Task: estimate the PBE result for an Al-for-Si substitution (Al(Si)) (site 1 of 3) in ordered Si0.75Ge0.25O2 (P1) (1 in 6).
Answer: cell length a 5.044 angstrom, b-axis length 7.219 angstrom, cell parameter along the c axis 7.330 angstrom, mean dopant–neighbour distance over the 4 closest atoms 1.747 angstrom and relative change in volume per atom 2.713 %

Q: What does SevenNet-l3i5 (machine-learned potential) give for ordered Mg0.5Zn0.5GeO3 (C2/c)?
A: The GH is 37.97 GPa, the Hill Young's modulus EH is 93.86 GPa, the highest zone-center phonon frequency of the computed cell is 778.5 cm⁻¹, the mixing enthalpy with respect to C2/c MgGeO3 and C2/c ZnGeO3 is -0.276 meV atom⁻¹, the Poisson's ratio (Voigt–Reuss–Hill average) is 0.236 and the polycrystalline longitudinal elastic wave velocity vl is 4.826 km/s.

Q: What does r²SCAN+rVV10 give for the (001) surface plane of r-Al2Ti (12.2 Å film)?
A: The average DOS within approximately ±0.2 eV of the Fermi level is 0.454 states/eV per atom.

Q: What does optB88-vdW give for Ni3Cd2Sn2 (C2/m) (remark: doubtful: it includes the strain energy of another functional's geometry)?
A: The enthalpy of formation is -0.01 eV per atom.

Q: What does PBEsol give for a Cl-for-C substitution (Cl(C)) in MoTiC2 (R-3m) (1 in 14)?
A: The substitution energy is 1.20 eV.

Q: What does PBEsol give for a neutral P-on-Al antisite (P(Al)) in ordered Al0.5In0.5P0.5Sb0.5 (Pmm2) (32-atom cell)?
A: The average outward displacement of the defect's nearest neighbors is -0.008 angstrom and the maximum host-atom displacement Δr_max is 0.240 angstrom.

Q: What does PBE give for ordered Mg0.25Zn0.75O (Pm)?
A: The cell length a is 5.261 angstrom, the b-axis length is 3.292 angstrom and the cell parameter along the c axis is 5.678 angstrom.

Task: estimate the PET-MAD-S 1.6+D3(BJ) (machine-learned potential) result for a freestanding sheet of tetradymite-type Sb2SeTe2 (1 layer).
Answer: enthalpy of formation -0.15 eV per atom

Task: estimate the rev-vdW-DF2 result for a freestanding sheet of AlCuPBr (R3m) (1 layer) (remark: doubtful).
Answer: WF 4.58 eV

Q: What does HSE06 give for the (11-20) surface of GaAlNP (P3m1) (3.5 Å film)?
A: The calculated VBM–CBM gap is 3.54 eV.

Task: estimate the rev-vdW-DF2 result for a freestanding sheet of GeS (R3m) (2 layers).
Answer: cleavage energy Ecl 0.63 J/m2

Task: estimate the HSE06@PBE result for the (010) surface plane of ordered In0.5Ga0.25Al0.25N (Cm) (8.4 Å film).
Answer: ionisation energy 6.20 eV

Q: What does PBE give for Ni3LiNa2O6 (P-1)?
A: The net magnetic moment μ is 0.25 μB per atom.

Task: estimate the PBE0@PBE result for the (10-10) surface plane of Al5GaN6 (P31m) (4.7 Å film).
Answer: calculated smallest valence-to-conduction band gap at the same k-point 3.837 eV

Q: What does SevenNet-l3i5 (machine-learned potential) give for CoCu (P-3m1) (remark: without LO-TO splitting)?
A: The highest-frequency Γ mode without LO–TO splitting is 355 cm⁻¹.

Q: What does PBEsol give for Zr substituting for Sr in SrCd (Pm-3m) (12.5% Zr)?
A: The average DOS within approximately ±0.4 eV of the Fermi level is 0.712 states/eV per atom.